Task: estimate the HSE06 + spin-orbit coupling result for Ag2SnTeSe2 (Cmc21).
Answer: undoped Seebeck coefficient (a, 600 K) -468 μV/K, undoped Seebeck coefficient (a, 900 K) -324 μV/K, undoped Seebeck coefficient (b, 600 K) -360 μV/K, undoped Seebeck coefficient (b, 900 K) -240 μV/K, undoped Seebeck coefficient (c, 600 K) -394 μV/K and undoped Seebeck coefficient (c, 900 K) -254 μV/K

Task: estimate the r²SCAN+rVV10 result for Tl2SnCl6 (Fm-3m).
Answer: mean on site force constant (Tl) 14 N/m, mean on site force constant (Sn) 257 N/m and mean on site force constant (Cl) 74 N/m

Task: estimate the r²SCAN result for ErAsSe (Pnma).
Answer: mean phonon frequency (Er) 106 cm-1, mean phonon frequency (As) 146 cm-1 and mean phonon frequency (Se) 157 cm-1

Q: What does r²SCAN give for CaGa2O4 (calcium gallate) (Pna21)?
A: The mean phonon frequency (Ca) is 206 cm-1, the mean phonon frequency (Ga) is 251 cm-1 and the mean phonon frequency (O) is 453 cm-1.

Task: estimate the r²SCAN result for B19 WIr (Pmma).
Answer: mean on site force constant (W) 243 N/m and mean on site force constant (Ir) 272 N/m

Q: What does r²SCAN give for MnP-type palladium monogermanide (Pnma)?
A: The vibrational free energy (50 K) is 27 meV/atom, the vibrational free energy (100 K) is 22 meV/atom, the vibrational free energy (200 K) is 2 meV/atom, the vibrational free energy (298 K) is -31 meV/atom, the vibrational free energy (600 K) is -173 meV/atom and the vibrational free energy (1000 K) is -421 meV/atom.

Q: What does r²SCAN give for Ba3IrO6 (P4/mnc)?
A: The nearest neighbours (Ir–O) is 1.93 Å and the nearest neighbours (Ba–O) is 2.52 Å.

Task: estimate the r²SCAN+rVV10 result for Au3InTiTe4 (P-43m) (remark: without LO-TO splitting).
Answer: highest zone-center phonon 262 cm⁻¹

Task: estimate the HSE06 + spin-orbit coupling result for TlBa2SbO6 (Fm-3m).
Answer: undoped Seebeck coefficient (900 K) -443 μV/K

Q: What does r²SCAN give for CdZnSi2P4 (I-4)?
A: The mean phonon frequency (Cd) is 109 cm-1, the mean phonon frequency (Zn) is 143 cm-1, the mean phonon frequency (Si) is 353 cm-1 and the mean phonon frequency (P) is 311 cm-1.

Q: What does r²SCAN give for Ir2NbAl (P4/mmm)?
A: The resistivity at 300 K (a) is 9.1 μΩ cm and the resistivity at 300 K (c) is 8.2 μΩ cm.

Q: What does PBEsol + spin-orbit coupling give for Pt7Cu (Fm-3m)?
A: The phonon energy below which half of the resistivity at 77 K lies is 12 meV.